{"compound": "NiCu2Al", "space_group": "F-43m", "method": "HSE06", "heat of formation [eV/atom]": -0.3}
{"compound": "Mg2GeO4", "space_group": "Imma", "method": "r2SCAN", "remark": "doubtful", "hole effective mass mh* harmonically averaged over directions [m_e]": 3.235}
{"compound": "Ta5Sn", "space_group": "Cmmm", "method": "HSE06", "heat of formation [eV/atom]": -0.1}
{"compound": "SrY2F8", "space_group": "C2/m", "system": "-1% uniaxial strain along [001]", "method": "PET-MAD-S 1.6 (machine-learned potential)", "strain energy [meV per atom]": 0.590, "longitudinal stress in uniaxial tension (+) or compression (−) [GPa]": -1.447}
{"compound": "scheelite-type BaWO4", "space_group": "I4_1/a, tetragonal", "system": "(001) biaxial strain, ε = +3%", "expt.": "unstrained BaWO4 (scheelite, I41/a): static permittivity = 8.1 (ceramic, at microwave frequency)", "method": "r2SCAN", "static relative permittivity": 9}
{"compound": "HfNbN2", "space_group": "P-6m2", "system": "3 + 3 superlattice", "method": "PBEsol", "density of states N(E) averaged over approximately EF ± 0.4 eV [states/eV per atom]": 0.309}
{"compound": "triclinic Ba2Ga2TaNbO10", "space_group": "P-1, triclinic", "system": "(001) biaxial strain, ε = -1.2%", "method": "PBEsol", "V/N [A^3/atom]": 14}
{"compound": "orthorhombic ordered CdSe0.75Te0.25", "space_group": "Cmmm, orthorhombic", "method": "PBEsol", "heat of formation [eV/atom]": -0.4}